Calculated properties

Au3Cu in Pmm2 by r2SCAN => electron-phonon coupling constant λ 0.308, electrons' mean free path at 300 K 18.41 nm
CdLaY in Cmcm by r2SCAN => electron-phonon coupling constant λ 0.448, electrons' mean free path at 300 K 3.401 nm
rock-salt ZrC by PBEsol => electron-phonon coupling constant λ 0.172, electrons' mean free path at 300 K 21.46 nm
RuAl7 in Fmmm by r2SCAN => electron-phonon coupling constant λ 0.412, electrons' mean free path at 300 K 10.09 nm
Pt2InZn in Pmmm by r2SCAN => electron-phonon coupling constant λ 0.251, electrons' mean free path at 300 K 24.87 nm
In in I4/mmm, +0.8% axial strain in the [110] direction by r2SCAN => electron-phonon coupling constant λ 1.217, electrons' mean free path at 300 K 7.150 nm [experiment: unstrained In (I4/mmm): electron–phonon coupling constant = 0.8]
V3Mo in Fm-3m by PBEsol => electron-phonon coupling constant λ 0.851, electrons' mean free path at 300 K 3.375 nm
bcc Mo, -0.5% axial strain in the [110] direction by PBEsol => electron-phonon coupling constant λ 0.426, electrons' mean free path at 300 K 12.84 nm [experiment: Mo (bcc, Im-3m): electron–phonon coupling constant = 0.41 (by McMillan's formula, Coulomb pseudopotential taken as 0.13)]